Q: What does r²SCAN give for the point defect Ta(Ti) in pseudobrookite-type Al2O5Ti (1 in every 6 substituted)?
A: The energy of substitution is 1.84 eV.

Task: estimate the LDA result for Au substituting for Hg in CsLiHgTe2 [I-4m2] (1 in 5) (remark: doubtful: it includes the strain energy of another functional's geometry).
Answer: energy of substitution 0.81 eV

Task: estimate the r²SCAN+D3(BJ) result for the point defect Re(W) (next to 1 S and 5 Se) in S3Se5TaW3 [P1] (1 in every 6 substituted).
Answer: energy of substitution 0.89 eV

Q: What does SevenNet-l3i5+D3(BJ) (machine-learned potential) give for the point defect Ga(Hg) (5-fold site) in HgO3Te [P-1] (1 in every 8 substituted)?
A: The energy of substitution is -3.17 eV.

Q: What does LDA give for the point defect In(Ti) in HfS2Se2Ti [P2/m] (1 in every 4 substituted) (remark: doubtful: it includes the strain energy of another functional's geometry)?
A: The energy of substitution is 3.19 eV.

Task: estimate the r²SCAN result for the point defect Sn(Al) (4-fold site) in AlSr [Cmcm] (1 in every 16 substituted).
Answer: energy of substitution -0.78 eV

Q: What does BLYP give for the point defect Sb(Se) in AgBaS2SeY [Cmcm] (1 in every 6 substituted) (remark: doubtful: it includes the strain energy of another functional's geometry)?
A: The energy of substitution is 2.64 eV.

Q: What does PET-OMat-S (machine-learned potential) give for the point defect Mo(Mn) (site 1 of 3) in GaMn [R-3m] (1 in every 13 substituted)?
A: The energy of substitution is 0.62 eV.

Task: estimate the PBEsol result for the point defect Co(Ni) in NiO3Sr [Pm-3m] (1 in every 8 substituted) (remark: doubtful).
Answer: energy of substitution -1.12 eV

Task: estimate the PBEsol result for the point defect Ge(Si) in Co3Si2Zr [P6/mmm] (1 in every 12 substituted).
Answer: energy of substitution 0.96 eV

Q: What does HSE06+D3(BJ) give for Mg substituting for In in InSiTe3 [P-31m] (1 in 6) (remark: doubtful: it includes the strain energy of another functional's geometry)?
A: The energy of substitution is -0.37 eV.

Q: What does mBEEF give for I substituting for Se (next to 2 Cu and 3 Sc) in ScCuSe2 [P2/m] (1 in 16) (remark: doubtful: it includes the strain energy of another functional's geometry)?
A: The energy of substitution is 1.56 eV.

Task: estimate the MS0 result for the point defect Ga(As) in As2BaRuTa [I-4m2] (1 in every 10 substituted) (remark: doubtful: it includes the strain energy of another functional's geometry).
Answer: energy of substitution 1.25 eV

Q: What does SevenNet-0+D3(BJ) (machine-learned potential) give for the point defect Zn(Ga) (site 3 of 5) in As4BGa7Sb4 [Amm2] (1 in every 14 substituted)?
A: The energy of substitution is 0.26 eV.

Task: estimate the PBEsol result for the point defect Bi(Hg) in AsBrHg3S4 [P63mc] (1 in every 12 substituted) (remark: doubtful).
Answer: energy of substitution 0.93 eV

Q: What does r²SCAN+rVV10 give for the point defect Zr(Mg) (4-fold site) in Mg2O4Si [Cmc21] (1 in every 12 substituted)?
A: The energy of substitution is 3.61 eV.